Calculated properties

tetragonal Ti2IrSi3 in P4/mmm
functional: DFT-r2SCAN
ρλ along the c-axis: 18.48 10⁻¹⁶ Ω m²

tetragonal RbAgGe2 in P4/mmm
functional: DFT-r2SCAN
softest optical mode frequency at q = 0 (negative if unstable): -28.05 cm-1

tetragonal ScSbSe in P4/nmm, +1.5% [001] uniaxial strain
functional: DFT-PBEsol
softest optical mode frequency at q = 0 (negative if unstable): 46.90 cm-1

NbCo5 in P-62m, on the lattice of MnCo5
functional: PET-OMat-S (machine-learned potential)
softest optical mode frequency at q = 0 (negative if unstable): 171.7 cm-1

orthorhombic RbMg3ZnPAs2 in Pmm2
functional: LAK
ΔE_f: -0.66 eV per atom

MgHfIrRh in F-43m
functional: DFT-PBEsol
room-temperature resistivity: 9.8 μΩ cm

tetragonal Ca2CuInS4 in I-42m
functional: PET-MAD-S 1.6 (machine-learned potential)
cell volume per atom: 25.8 Å3/atom

trigonal CdSn2Se2Te in P3m1
functional: DFT-r2SCAN
cell parameter a: 4.288 Å
unit-cell edge length c: 10.39 Å
density: 6.375 g/cc
average distance from each atom to its closest neighbor: 2.961 Å
d_min(Sn–first shell): 2.965 Å
maximum distance from Sn to its first-shell neighbors: 3.108 Å

orthorhombic ordered Hf0.5Zr1.5CN in Pmmm
functional: LDA (VWN)
calculated band gap E_g: 0.00 eV

hexagonal BaCdOSe in P63mc, biaxially strained by +1.5% in the (0001) plane, cell otherwise fixed
functional: DFT-r2SCAN
average distance from each atom to its closest neighbor: 2.396 Å
d_min(Cd–first shell): 2.132 Å
maximum distance from Cd to its first-shell neighbors: 2.132 Å

tetragonal PtNi2Al in I-4m2
functional: PBEsol+SOC
net magnetic moment μ: 0.06 μB/atom

tetragonal PbSnAs2 in I-42d
functional: DFT-r2SCAN
remark: doubtful: it relaxed to a cell whose proportions differ from the given one's by over 8%
cell volume per atom: 30.6 Å3/atom